Simulation summary

crystal & space group & method & result & lab value \\
\hline
chalcopyrite zinc germanium arsenide & - & HSE & calculated minimum vertical gap between the valence and conduction bands 0.87 eV & band gap 1.15 eV \\
trigonal La2IrI2 & P-3m1 & vdW-DF-cx & atomic volume 34 A^3/atom & - \\